Calculated properties

crystal & method & total energy change from the initial state [eV] \\
\hline
Si: silicon with 1 As and 1 B added, and 1 Si removed, in charge state +1, structure 530ccc & PBEsol & -0.81 \\
HfO2: the (−111) surface of monoclinic HfO2 with 4 H added and 1 O removed, structure 123540 & PBEsol & -0.42 \\